Computed values

GAM predicts that Al3 F4 In1 S4 in P3m1 has a direction-averaged hole mass m_h (harmonic mean) of 2.244 m₀. OFR2 gives Au2 Lu1 in P6/mmm (+3.6% axial strain along [0001] at fixed cross-section) a theoretical bandgap energy of 0.00 eV. r²SCAN predicts that RuCoCuAl in P4mm (+6.75% shear strain between [001] and [110]) has a mean density of states in a window of roughly ±0.2 eV centred on E_F of 0.740 states/eV per atom, a mean Fermi velocity ⟨v_F⟩ of 3.172 10⁵ m/s, a spin polarisation in the vicinity of the Fermi level of -63.75 %, a maximum local spin moment of 1.343 μ_B, a strain-induced change in total energy of 25.33 meV atom⁻¹ and a σ_shear of 9.786 GPa. EAM (force field) gives Co5 Mo1 Pt6 in Immm a mean atomic volume of 13.3 A^3/atom. r²SCAN gives Br1 Co1 O6 Rb1 in P312 a mean atomic volume of 14.3 A^3/atom. optB86b-vdW gives F6 Sn1 Ti1 in Fm3̄m a heat of formation of -3.06 eV atom⁻¹. PBEsol predicts that Cu1 Ga1 S1 Te1 in Cc has a transverse acoustic velocity v_T in polycrystalline form of 2.396 km s⁻¹ and a θ_D from the mean sound velocity of 283.8 K. HSE06 gives Al3B3Sb4As2 in P3m1 a mean density of states in a window of roughly ±0.4 eV centred on E_F of 0.029 states/eV per atom. HSE06 predicts that Cl4 F2 Sn1 Tl2 in C2/m ((001)-plane biaxial strain: +2%, cell clamped out of plane) has a theoretical smallest direct gap of 4.635 eV. MACE-MPA-0 (machine-learned potential) predicts that Al4 Cu1 Ni2 in R3̄m has a G_VRH of 26.22 GPa, a VRH-averaged elastic modulus E of 71.65 GPa, an elastic stiffness coefficient c11 of 112.0 GPa, an elastic stiffness coefficient c12 of 76.04 GPa, an elastic stiffness coefficient c13 of 67.80 GPa and an elastic stiffness coefficient c33 of 164.0 GPa. AM05 predicts that Al1 In1 Se8 W2 in Cm has a mean atomic volume of 22.1 A^3/atom. r²SCAN gives H16 O4 P2 Sn6 in P1̄ ((100)-plane biaxial strain: +1.5%, cell clamped out of plane) a theoretical smallest direct gap of 2.976 eV. vdW-DF3-opt1 predicts that Ti4PdCu in P4/mmm (on the lattice of Zr4PdCu) has a mean density of states in a window of roughly ±0.2 eV centred on E_F of 0.852 states/eV per atom. HSE06 gives Se4 Ta1 Te2 W2 in P3m1 a mean density of states in a window of roughly ±0.2 eV centred on E_F of 0.459 states/eV per atom. r²SCAN predicts that Lu3 O1 in P6₃/mcm has a mean density of states in a window of roughly ±0.2 eV centred on E_F of 0.838 states/eV per atom, a G_VRH of 47.72 GPa, a VRH-averaged elastic modulus E of 118.5 GPa, an elastic stiffness coefficient c11 of 133.9 GPa, an elastic stiffness coefficient c12 of 57.12 GPa and an elastic stiffness coefficient c13 of 37.84 GPa. SevenNet-0+D3(BJ) (machine-learned potential) gives Si2HCl5 in P21/c a mean atomic volume of 26.5 A^3/atom.